DFT results

the reaction SiClN(CH3)2* → N(CH3)2* + SiCl* on Ni/Si-terminated NiSi(010) (axes b < a < c) by RPBE//rev-vdW-DF2 (remark: not checked against measurements) -> reaction energy at infinite separation of the adsorbed species 0.10 eV
hafnium silicate (I4_1/amd), Si_Hf–La_Hf pair, charge -2, spin 1/2, about C1 symmetry, nucleus: Hf with 8 O at 2.00 to 2.36 Å, 3.94 Å from the atom with the most spin by DD-PBE0 on HSE06 geometries -> site spin magnetisation (Voronoi-cell integration) 0.002 electrons
bare (111)-oriented iridium surface, O atom (bonded to C and Ir, and to Ir of the surface; one of 3 alike) of intact adsorbed Ir(acac)3, 0.63 nm⁻² coverage by RPBE ΔSCF on r2SCAN+rVV10 geometries (remark: its lab check passed, but had no case like this) -> O 1s binding energy (referenced to the Fermi level, calibrated to one measured line) 531.32 eV
amorphous In-Ga-Zn oxide (In:Ga:Zn = 3:2:1), Ga atom (neighbours O at 1.82, 1.86, 1.88 and 1.93 Å; nearest metal In at 3.10 Å; 3.34 Å from the defect) at an O vacancy holding one H (charge 0; as H on metal; the missing O was bonded to 4 In; nearest metals In at 2.1 Å, In at 2.1 Å, In at 2.1 Å, In at 2.6 Å and In at 2.9 Å) by HSE06 on r2SCAN geometries (remark: a learned potential made the glass; it may ionize in a larger cell; this form is never the stable one in HSE06) -> s-like net spin within the atom's PAW radius 0.001 electrons, p-orbital spin population in the atom's PAW sphere 0.000 electrons, d contribution to the atomic spin moment inside the PAW sphere 0.001 electrons
In-doped wurtzite Zn0.67Mg0.33O with In on 8.33% of cation sites and charge-compensating vacancies on 4.17% of cation sites, cell relaxed to zero stress, single Zn26Mg16In4O48 SQS, all units switched together via the layered hexagonal phase by r2SCAN (remark: not checked against measurements) -> ΔEsw (switching barrier) 9.9 meV per formula unit, E_reversed − E_initial (dopants fixed in place) 0.9 meV per formula unit, switched charge density along c divided by two (Ps) 62.4 μC/cm²
antipolar Pbca phase of HfO2 with Si and Ce substituted on 6.25% and 6.25% of the cation sites, respectively, stress-free, Hf28Si2Ce2O64 SQS supercell, one configuration by PBEsol (remark: not checked against measurements) -> shortest pseudocubic lattice parameter 5.010 Å, intermediate pseudo-cubic cell parameter 5.071 Å, longest pseudocubic lattice parameter 5.217 Å
second intermediate in the aqueous oxidation of the Si-H bond of SiH(OH)2-H by peracetic acid, 3 further explicit waters, etchant at 1 mol/L, multistep oxidation; at this point: adduct by ωB97M-V/SMD//B3LYP-D4 -> Wiberg bond index of the Si–H bond to the leaving group 0.84, q_IAO(central Si) 1.35 e, partial charge on the leaving hydrogen from intrinsic atomic orbital analysis -0.25 e
SiHI2 adsorbed on Si-terminated tetragonal WSi2(112) precovered with 6.4 Br per nm², 1.24 nm² cell by RPBE//rev-vdW-DF2 (remark: the same calculation in rev-vdW-DF2 missed its lab check on clean surfaces; the surface itself rearranges; the layer rearranges into a higher form than its reference, and a lower one may exist; an adsorbed state may be short-lived; the layer has a lower arrangement that the search missed) -> E_ads − E_ads(clean surface), positive if weaker 1.94 eV